{"compound": "CrRu2Ir6", "space_group": "C2/m", "system": "-0.8% biaxial strain in the (001) plane", "method": "MACE-MPA-0 (machine-learned potential)", "strain energy per atom [meV atom⁻¹]": 4.458, "direction-averaged in-plane stress σ_ip (positive for tension) [GPa]": -6.470}